## (2×1)-reconstructed Si0.5Ge0.5(100) with each dimer atom capped by a single Cl, C atom (in C2H5Zn; bonded to 3 H and C) of reacted ZnEt2 (split into C2H5ClZn (with Cl from the slab, on Cl) and C2H5 (on Ge)), at a coverage of 0.82/nm²
HSE06 ΔSCF on r2SCAN+rVV10 geometries results
remark: its lab check passed, but had no case like this; one random arrangement of the alloy; other products may be lower
binding energy Eb of the carbon 1s level with respect to the vacuum level of the surface without adsorbates (calibrated to one measured line): 289.92 eV

## a single Sb adatom on Ag(100)
r2SCAN+rVV10 results
nearest Ag neighbor distance at the minimum-energy binding site: 2.73 angstrom
adatom z coordinate at its ground-state site, with the clean surface's topmost atom at z = 0: 1.75 angstrom
Bader charge in the ground-state adsorption site: 0.02 e
abs(μ_spin) on the adatom (Hirshfeld, lowest site): 0.00 μB

## amorphous In-Ga-Zn oxide (In:Ga:Zn = 2:1:3), Zn atom (bonded to 4 O; 3.95 Å from the defect) at interstitial H (charge -1; as H on metal; nearest metals Zn at 1.7 Å, Ga at 1.8 Å, In at 2.6 Å, Ga at 3.0 Å and Zn at 3.0 Å)
LAK on r2SCAN geometries results
remark: such values missed their lab check; a learned potential made the glass; usually not the lowest form at this charge
electric quadrupole interaction constant C_Q(⁶⁷Zn): 29.0 MHz

## OH-terminated α-cristobalite SiO2(101) with 4.9 single Si-OH groups per nm², band of the torsion of OH bonded to Si (one mode per cell) at the reacting site before the step O-Mo(NMe2)3* → O-MoH(NMe2)2* + MeN=CH2 (earlier: Mo(NMe2)4 binds at O-H and loses NMe2 as HNMe2), 1.6 nm² per periodic cell
r2SCAN+rVV10 results
remark: not checked against measurements
infrared intensity per cell for polarization perpendicular to the surface: 8.7 km/mol

## interstitially incorporated Al in amorphous GeSe, total charge +2, sample mean over the set of cells
r2SCAN+rVV10 on r2SCAN geometries results
remark: not checked against measurements; a learned potential made the glass; charge or spin leaves the guest in some cells; a lower path may be missing
ΔE‡ for 10 Å migration from the lowest-energy site: 1.78 eV

## HI(ads) on PhEt/Mo(110) (PhEt coverage 1.7 nm⁻²), 1.75 nm² cell, PhEt: ethylbenzene
rev-vdW-DF2 results
remark: the search may have missed a lower arrangement of the layer
d(I_ads–Mo_surf), shortest: 2.81 angstrom
r(I–H) within the adsorbate: 1.84 angstrom

## nitrogen vacancy (V_N) in the vicinity of the HfO2/GaN(0001) interface, 6.2 Å into the GaN from interface 2, the N face, (000-1), of GaN against HfO2, at a site bonded to 4 Ga, Fermi level at the VBM of GaN, against N2 molecules
DFT-r2SCAN results
remark: one site in one model; not checked against measurements
ΔEf, charge state +3: 1.75 eV
ΔEf, charge state +2: 1.82 eV
ΔEf, charge state +1: 1.81 eV
ΔEf, charge state 0: 4.23 eV
ΔEf, charge state -1: 6.74 eV

## wurtzite aluminum nitride (P63mc), complex of a substitutional S impurity at the N site and a substitutional Zr impurity at the Al site, charge +1, spin 1/2, about Cs symmetry, nucleus: Zr with 4 N at 2.04 to 2.42 Å and 1 S at 2.44 Å, part of the defect and with the most spin
DD-PBE0 on HSE06 geometries results
Voronoi spin population of the atom: 0.578 electrons

## F-43m GaSb containing 2.7×10²⁰ cm⁻³ of Se_Sb defects (1.56% of Sb sites), without spin-orbit coupling, r2SCAN+rVV10 cell size and shape kept as before doping, periodically spaced neutral dopants
LAK on r2SCAN geometries results
remark: not checked against measurements
Fermi level relative to the conduction band minimum in the rigid-band model of the undoped host with the same number of electrons: 0.349 eV
N(EF) of the undoped host with rigid bands filled to the same electron concentration: 2e+21 per eV per cm³

## gaseous Co(NO), name: nitrosylcobalt
binary-encounter-Bethe (BEB) theory on G0W0 levels//ωB97X-D3(BJ) results
remark: not checked against measurements; a ground state's spin is unsure; spin-contaminated; lacks the spin-orbit correction
total electron impact ionisation cross-section at 50 eV: 7.07 Å²
total electron impact ionisation cross-section at 70 eV: 7.74 Å²
total electron impact ionisation cross-section at 100 eV: 7.96 Å²
total electron impact ionisation cross-section at 200 eV: 7.10 Å²
total electron impact ionisation cross-section at 500 eV: 4.72 Å²
total electron impact ionisation cross-section at 1000 eV: 3.03 Å²

## bare Ru(0001) surface, band of the twist of CH2 bonded to N and Ru (mixed with the rock of CH2 bonded to N and Ru; rock of CH3 bonded to N; one mode per cell) at the reacting site after the step NMe2* → MeN=CH2* + H* (earlier: NMe2 is adsorbed alone), 1.0 nm² per periodic cell
DFT-PBEsol results
remark: not checked against measurements; the product may have lower forms
infrared intensity per cell for polarization perpendicular to the surface: 0.2 km/mol

## interstitial H in amorphous In-W oxide (In:W = 14:1), mean over samples
HSE06 + transition-state theory with r2SCAN prefactors results
remark: a learned potential made the glass; the activation energy is too high, to judge by measurements on In-Ga-Zn oxides
log10 diffusion coefficient (cm²/s) of the defect with charge +1 at T = 100 °C: -18.2
log10 diffusion coefficient (cm²/s) of the defect with charge +1 at T = 200 °C: -14.7
log10 diffusion coefficient (cm²/s) of the defect with charge +1 at T = 300 °C: -12.4
log10 diffusion coefficient (cm²/s) of the defect with charge +1 at T = 400 °C: -10.8